Simulation summary

- orthorhombic Hf0.5Zr0.5O2(100) on amorphous SiO2, O vacancy (charge 0; 1.8 Å into the orthorhombic Hf0.5Zr0.5O2 from the interface; nearest its centre are Zr at 1.8 Å, Hf at 2.0 Å and Zr at 2.2 Å) in a stack: PBEsol on HSE06 geometries (remark: atoms' shifts narrowly missed their lab check; one small model of the interface; the alloy is an ordered stand-in) initial-state Zr 3d binding energy shift due to the defect, for a single atom 3.4 Å from the defect centre 0.11 eV, initial-state Hf 4f binding energy shift due to the defect, for a single atom 3.4 Å from the defect centre -0.04 eV, initial-state O 1s binding energy shift due to the defect, for a single atom 3.6 Å from the defect centre 0.00 eV, initial-state O 1s binding energy shift due to the defect, for a single atom 3.7 Å from the defect centre 0.17 eV
- amorphous ZrO2 on amorphous Al2O3, O vacancy (charge +2; 3.1 Å into the amorphous ZrO2 from the interface; nearest its centre are Zr at 2.3 Å, O at 2.4 Å and Zr at 2.5 Å) in a stack: PBEsol on HSE06 geometries (remark: atoms' shifts narrowly missed their lab check; one small model of the interface; includes a wider rearrangement of the stack) initial-state Zr 3d binding energy shift due to the defect, for a single atom 2.3 Å from the defect centre 0.70 eV, initial-state O 1s binding energy shift due to the defect, for a single atom 2.4 Å from the defect centre 0.37 eV, initial-state Zr 3d binding energy shift due to the defect, for a single atom 2.5 Å from the defect centre 0.30 eV, initial-state O 1s binding energy shift due to the defect, for a single atom 2.5 Å from the defect centre 0.18 eV, initial-state O 1s binding energy shift due to the defect, for a single atom 2.6 Å from the defect centre 0.39 eV, initial-state O 1s binding energy shift due to the defect, for a single atom 2.8 Å from the defect centre 0.73 eV